According to optB86b-vdW, ZnBeSi2N4 (I-4) has a ρ of 4.13 g cm⁻³ and a ΔE vs. competing phases of 45 meV per atom.